Simulation summary

Crystal & Case & Method & Remark & Result \\
\hline
L21 AlZrPd$_{2}$ & r2SCAN-relaxed structure & r²SCAN + Boltzmann transport with a constant mean free path & this method missed its lab check; the lattice has imaginary phonons at 295 K in one or more functionals; the bands' parts of the mean Hall coefficient nearly cancel, so unequal scattering could change even its sign & apparent Hall density at T = 295 K based on the magnitude of the average R$_{H}$ 98.2 ×10²² cm⁻³; μ$_{Hall}$/ℓ (T = 295 K, MFP ℓ in nm) 0.0573 cm² V⁻¹ s⁻¹ \\
BH$_{3}$ adsorbed on the Ir(111)(2×2)-O surface with O in fcc hollows at 1/4 ML & 0.98 intact molecules per nm² & r²SCAN+rVV10 & at best metastable, as a reacted form is lower in r2SCAN+rVV10 & Bader net charge on the adsorbed molecule or its fragments 0.20 e; ΔΦ$_{ads}$ -0.33 eV \\